We ran DFT (r2SCAN) on trigonal TlMgO₆I (P312, trigonal) (remark: without LO-TO splitting) and found that its top optical phonon is 708 cm-1.
When cubic ZnCuPt₂ (Fm-3m, cubic) is calculated with DFT-PBEsol, the electron-phonon coupling constant λ is 0.081 and the electrons' mean free path at 300 K is 62.77 nm.
When rhombohedral WMnF₆ (R-3, rhombohedral) is calculated with DFT-PBEsol (remark: without LO-TO splitting), the top optical phonon is 624 cm-1.
We ran MS-PBEl on tetragonal Al₃MgBa (I-4m2, tetragonal) (uniaxial strain ∥ [100]: -1%) and found that its density of states within about 0.2 eV of the Fermi level is 0.326 states/eV per atom, its energy relative to the unstrained cell is 0.555 meV/atom and its uniaxial stress, positive in tension is -0.728 GPa.
We ran MACE-MPA-0 (machine-learned potential) on tetragonal SnGaCuTe₄ (I-4, tetragonal) and found that its energy of formation is -0.3 eV/atom.
When tetragonal ScBaO₂F (P4/mmm, tetragonal) is calculated with r2SCAN0+SOC, the calculated smallest direct gap is 6.327 eV.
When alpha′-InAg₃ (Pm-3m, cubic) (uniaxial strain ∥ [111]: -0.5%) is calculated with DFT (r2SCAN) (remark: doubtful: the k-mesh, or the interpolation on it, may be too coarse), the energy relative to the unstrained cell is -0.022 meV/atom and the uniaxial stress, positive in tension is -0.135 GPa.
We ran DFT (r2SCAN) on rhombohedral molybdenum trichloride (R-3c, rhombohedral) (remark: without LO-TO splitting) and found that its top optical phonon is 341 cm-1.